First-principles data

Crystal; Space group; Case; Method; Work function [eV]
Ti4C3O; R-3m; (11-20) surface, 4.6 Å film; MS0; 3.61